Calculated properties

compound	symmetry	system	functional	remark	result	measured
Nb2V2WMo	C2/m	-	PBE	-	bulk modulus 211 GPa	-
RuTiS4	Cmmm	-	PBEsol	-	density of states within about 0.2 eV of the Fermi level 0.618 states/eV per atom	-
HfZrO4	P-4m2	-	MACE-MPA-0+D3(BJ) (machine-learned potential)	-	volume 11.3 Å³/atom	-
disodium oxide	Fm-3m	ε_biax = +2.4% in the (110) plane	PBE	-	calculated band gap 1.70 eV	-
TlAlSb2	P-4m2	-	MACE-MPA-0+D3(BJ) (machine-learned potential)	-	energy of formation 0.06 eV/atom	-
hcp Ge	P63/mmc	-	PBEsol	-	density 6.609 g/cm³; mean distance to the nearest neighbour 2.932 Å; lattice constant a 2.978 Å; lattice constant c 4.751 Å; mean distance from the Ge site to its 12 nearest neighbours 2.955 Å	Ge (phase not stated): density 5.33 g/cm³ (77 K)
rutile HfO2	P42/mnm	-	revTPSS	-	calculated band gap 4.02 eV	HfO2 (phase not stated): band gap 5.6 eV
Ti3CN2	Immm	-	revPBE	doubtful: it includes the strain energy of another functional's geometry	energy of formation -1.53 eV/atom	-
AuZnP3	C2/m	[100] axis strained uniaxially by -1.5%	SevenNet-0 (machine-learned potential)	-	energy relative to the unstrained cell 0.896 meV/atom; uniaxial stress, positive in tension -0.987 GPa	-
GeSnO4	Pmmm	-	r2SCAN	-	calculated band gap 1.37 eV	-
Cs4HFBr2	Cmmm	-3.6% (010) biaxial strain, out-of-plane dimension fixed	PBE	-	mean distance to the nearest neighbour 3.109 Å; shortest distance from Cs to its first shell of neighbours 2.885 Å; longest distance from Cs to its first shell of neighbours 3.016 Å	-
AlSc2N3	C2/m	-	LDA	-	energy relative to the C2/m order with 50% unlike pairs -47.08 meV/atom	-
V2Ta3C5	C2/m	-	PET-MAD-S 1.6 (machine-learned potential)	-	lowest optical phonon at the zone centre (negative if imaginary) 104.5 cm⁻¹	-
Au3Sn3Si	Cm	-	r2SCAN	doubtful: the result may have an error that comes from the set-up or the analysis	β of the conventional cell 94.46 °	-
As4S3Te3	R3m	-	LDA	-	calculated band gap 0.19 eV	-
BaSrTa2O6	P4/mmm	-1.6% uniaxial strain along [100]	PBEsol	-	volume 13.2 Å³/atom	-